Calculated properties

Task: estimate the PET-OMat-S (machine-learned potential) result for Ga2AlP2Sb in I-4m2.
Answer: bulk modulus 64 GPa

Q: What does DFT-PBEsol give for Sr2CdAsSb in Cmc2_1, #36?
A: The bulk modulus is 40 GPa.

Task: estimate the PET-MAD-S 1.6+D3(BJ) (machine-learned potential) result for Bi3SbP4S4 in P1, #1.
Answer: bulk modulus 18 GPa

Q: What does DFT-HSE06 give for TiNb7 in P4/mmm?
A: The bulk modulus is 170 GPa.

Task: estimate the DFT-HSE06 result for Al4NAs2P in R3m, #160.
Answer: bulk modulus 92 GPa

Task: estimate the DFT-PBEsol result for HfW2N3 in R32.
Answer: bulk modulus 359 GPa

Q: What does DFT-PBEsol give for hafnium germanate (HfGeO4) in P-42_1m, #113?
A: The bulk modulus is 219 GPa.
As measured, HfGeO4 (I41/a) has a bulk modulus of 242 GPa.

Task: estimate the PET-OMat-S (machine-learned potential) result for Ti5Cu in Cmmm.
Answer: bulk modulus 103 GPa

Q: What does DFT-HSE06 give for Y2GeS in R-3m, #166?
A: The bulk modulus is 72 GPa.

Q: What does MACE-MPA-0 (machine-learned potential) give for Bi2Sb4O8Se in P-1, #2?
A: The bulk modulus is 9 GPa.

Q: What does DFT-PBEsol give for Sc2InYN4 in P2/m?
A: The bulk modulus is 190 GPa.

Task: estimate the DFT-PBEsol result for MgHg5S3Se3 in P3m1, #156.
Answer: bulk modulus 54 GPa

Task: estimate the DFT-PBEsol result for MnBi2O6 in P-31m (remark: not the ground state).
Answer: bulk modulus 160 GPa

Q: What does SevenNet-l3i5 (machine-learned potential) give for Sn2Ge4SiC in Fmm2, #42?
A: The bulk modulus is 67 GPa.

Task: estimate the DFT-PBEsol result for Zr2AgAl3 in R-3m, #166.
Answer: bulk modulus 124 GPa

Task: estimate the DFT-PBEsol result for In5P4Sb in I-4m2, #119.
Answer: bulk modulus 60 GPa